When a nanosheet of PtTe (R-3m) (1L) is calculated with PBE+D3(BJ), the cleavage energy is 1.02 J/m².
When TaNbN(11-20) (P3m1) (4.6-Å-thick slab) is calculated with AM05, the density of states within about 0.2 eV of the Fermi level is 0.749 states/eV per atom.
We ran PBEsol on ScTi3N4 (R-3m) and found that its density of states within about 0.4 eV of the Fermi level is 0.345 states/eV per atom, its shear modulus (Hill average) is 195.7 GPa, its Young's modulus (Hill average) is 475.3 GPa, its elastic constant C11 is 528.2 GPa, its elastic constant C12 is 141.3 GPa and its elastic constant C13 is 161.2 GPa.
We ran PBEsol on Ru2GeSi (Pmn21) (remark: without LO-TO splitting) and found that its top optical phonon is 396 cm⁻¹.